Relaxed structures from a DFT study of these cases:
- perovskite CaTiO3 with 2 Bi for Ca and 2 Sc for Ti in 8 formula units; one quasi-random cell, stress-free
- perovskite BiScO3; stress-free

They can include metastable forms, forms that only their symmetry keeps from distorting, and reference structures, such as a clean host or a free molecule. Many lattices were held, and may come from another functional. Learned potentials proposed many of the starting structures, and made any amorphous part.

A crystal, started in the perovskite structure (BiCa3ScTi3O12), loosely relaxed in PBEsol with the lattice free:
{"group": "Cc", "cell": {"a": 11.019, "b": 10.898, "c": 7.771, "beta": 90.61}, "sites": [["Bi", "4a", 0.4733, 0.4932, 0.0244], ["Ca", "4a", 0.2443, 0.236, 0.0334], ["Ca", "4a", 0.2448, 0.2378, 0.5008], ["Ca", "4a", 0.4825, 0.0015, 0.4891], ["O", "4a", 0.0372, 0.2804, 0.9936], ["O", "4a", 0.0983, 0.3948, 0.6885], ["O", "4a", 0.1144, 0.1076, 0.2503], ["O", "4a", 0.1443, 0.3494, 0.2956], ["O", "4a", 0.1541, 0.1497, 0.7387], ["O", "4a", 0.2633, 0.0122, 0.0001], ["O", "4a", 0.275, 0.4455, 0.9949], ["O", "4a", 0.3582, 0.1471, 0.271], ["O", "4a", 0.3729, 0.3576, 0.6718], ["O", "4a", 0.4005, 0.1022, 0.7362], ["O", "4a", 0.4101, 0.3955, 0.2836], ["O", "4a", 0.4681, 0.2661, 0.9913], ["Sc", "4a", 0.2436, 0.4981, 0.7473], ["Ti", "4a", 0.0033, 0.2608, 0.7626], ["Ti", "4a", 0.2431, 0.0052, 0.758], ["Ti", "4a", 0.498, 0.2419, 0.7563]]}

A crystal, started in the perovskite structure (2 Bi, 6 Ca, 24 O, 2 Sc and 6 Ti atoms), relaxed in r2SCAN+rVV10 with the lattice free:
40
Lattice="7.744 0.0706 -0.0197 0.0703 7.7526 -0.0287 -0.0197 -0.0289 7.7524" pbc="T T T"
O 2.318 1.575 0.028
O 5.385 2.11 0.01
O 0.109 2.227 1.531
O 2.31 3.919 1.542
O 6.168 7.733 1.594
O 3.96 6.017 1.697
Ti 2.045 5.784 1.795
Ti 5.928 5.856 1.754
Ti 1.916 1.902 1.946
Ti 5.777 1.983 1.947
O 0.088 5.502 2.1
O 5.637 3.873 2.169
O 1.739 0.023 2.273
O 3.965 1.714 2.34
Ca 3.783 3.837 3.636
Ca 7.612 3.836 3.646
O 6.406 1.724 3.724
O 1.769 2.45 3.742
Ca 3.839 7.54 3.705
Ca 7.726 7.513 3.706
O 2.254 5.607 3.808
O 5.742 6.143 3.789
O 5.389 3.928 5.371
O 3.907 1.314 5.499
O 7.775 5.377 5.473
O 1.486 7.652 5.537
Ti 5.926 5.713 5.626
Sc 1.979 1.972 5.69
Sc 5.856 1.978 5.662
Ti 2.042 5.743 5.676
O 3.905 6.169 5.902
O 2.35 3.944 6.109
O 6.254 7.643 6.062
O 0.033 2.193 6.296
Bi 0.173 0.227 7.516
Bi 4.084 0.199 7.486
Ca 0.283 3.998 7.706
Ca 4.051 4.037 7.683
O 6.019 5.391 7.675
O 1.708 6.033 7.699

A crystal, started in the perovskite structure (2 Bi, 6 Ca, 24 O, 2 Sc and 6 Ti atoms), relaxed in LDA with the lattice free:
40
Lattice="7.6563 0.0896 -0.0151 0.0893 7.6705 -0.0232 -0.0153 -0.0236 7.6467" pbc="T T T"
O 2.283 1.555 0.032
O 5.322 2.131 0.009
O 0.098 2.224 1.502
O 2.321 3.879 1.516
O 6.143 7.679 1.533
O 3.936 6.007 1.621
Ti 2.031 5.718 1.799
Ti 5.867 5.796 1.763
Ti 1.908 1.893 1.929
Ti 5.72 1.975 1.916
O 0.106 5.424 2.098
O 1.688 0.025 2.245
O 5.552 3.859 2.161
O 3.91 1.68 2.312
Ca 3.731 3.756 3.625
Ca 7.493 3.792 3.628
O 6.35 1.709 3.671
O 1.743 2.462 3.697
O 2.301 5.554 3.747
O 5.681 6.129 3.725
Ca 7.646 7.437 3.688
Ca 3.782 7.461 3.684
O 5.371 3.905 5.255
O 3.871 1.324 5.399
O 0.068 5.27 5.38
O 1.521 7.579 5.433
Sc 1.961 1.952 5.621
Sc 5.796 1.968 5.593
Ti 2.016 5.695 5.612
Ti 5.868 5.677 5.574
O 3.901 6.103 5.854
O 2.352 3.907 6.04
O 6.215 7.583 5.991
O 0.038 2.198 6.209
Bi 4.056 0.193 7.412
Bi 0.177 0.243 7.471
Ca 0.315 3.966 7.6
Ca 4.03 4.037 7.58
O 5.995 5.337 7.562
O 1.682 5.98 7.59

A crystal, started in the perovskite structure (2 Bi, 6 Ca, 24 O, 2 Sc and 6 Ti atoms), relaxed in PBEsol with the lattice free:
40
Lattice="7.7333 0.0752 -0.0218 0.075 7.7382 -0.0267 -0.0219 -0.0268 7.7478" pbc="T T T"
O 2.272 1.526 0.02
O 5.342 2.153 0.007
O 0.048 2.199 1.501
O 2.308 3.862 1.534
O 6.153 7.735 1.572
O 3.968 5.992 1.688
Ti 2.054 5.876 1.812
Ti 5.957 5.852 1.752
Ti 2.083 1.995 1.936
Ti 5.918 2.03 1.889
O 0.103 5.488 2.119
O 5.641 3.884 2.188
O 1.813 7.717 2.232
O 3.913 1.717 2.312
Ca 3.819 3.839 3.643
O 6.35 1.728 3.72
O 1.719 2.413 3.737
Ca 7.611 3.849 3.672
Ca 3.884 7.556 3.697
Ca 7.731 7.554 3.702
O 2.295 5.579 3.811
O 5.759 6.17 3.791
O 5.405 3.943 5.355
O 3.899 1.324 5.484
O 0.05 5.31 5.492
O 1.495 7.63 5.523
Ti 5.947 5.731 5.625
Sc 1.978 1.966 5.682
Sc 5.845 1.993 5.671
Ti 2.058 5.745 5.663
O 3.918 6.154 5.928
O 2.347 3.931 6.112
O 6.234 7.647 6.088
O 0.03 2.196 6.293
Bi 4.114 0.198 7.493
Bi 0.212 0.25 7.552
Ca 0.327 4.002 7.7
Ca 4.046 4.096 7.669
O 6.041 5.385 7.678
O 1.724 6.01 7.705
